DFT results

AlB2N3 (No. 115), +0.5% biaxial strain in the (001) plane by r2SCAN → volume 7.3 Å³ per atom
Sn2Te2SeS (No. 6) by PBEsol → resistivity at 300 K 117.5 μΩ cm
Ca4Cu (No. 221) by PBEsol → Drude plasma energy (mean over directions) 3.342 eV, resistivity times mean free path, ρλ (mean over directions) 20.64 10⁻¹⁶ Ω m², Poisson's ratio (Hill average) 0.266, longitudinal speed of sound in a polycrystal 4.430 km/s, transverse speed of sound in a polycrystal 2.500 km/s, elastic Debye temperature 252.1 K
Zr3TiO8 (P-43m), +1.6% biaxial strain in the (001) plane, other dimensions held by AM05 → energy relative to the unstrained cell 8.084 meV/atom, mean in-plane stress, positive in tension 7.714 GPa
PtNiGeSi (No. 25), at 7.5 GPa by PBEsol → lowest optical phonon at the zone centre (negative if imaginary) 138.8 cm⁻¹
TaCu2Al (No. 123), on the lattice of TaRh2Al by AM05 → density of states within about 0.2 eV of the Fermi level 0.510 states/eV per atom
calcium monoaluminate (CaAl2O4) (No. 11), +2.4% uniaxial strain along [100] by HSE06 → calculated band gap 6.84 eV
MoGe (Cmcm) by PET-OMat-S (machine-learned potential) → volume 15.7 Å³ per atom
Mg2Hg3Se3Te2 (R3m), -3% biaxial strain in the (0001) plane by r2SCAN → strain normal to the (0001) plane 2.640 %
Pb3CGe2 (No. 119) by PBEsol → density of states within about 0.2 eV of the Fermi level 0.314 states/eV per atom, shear modulus (Hill average) 15.85 GPa, Young's modulus (Hill average) 43.15 GPa, elastic constant C11 65.46 GPa, elastic constant C12 48.01 GPa, elastic constant C13 43.13 GPa
B5N4As (I-4) by r2SCAN → bulk modulus 293 GPa
Mg2VO4 (No. 12) by HSE12 → calculated band gap 3.98 eV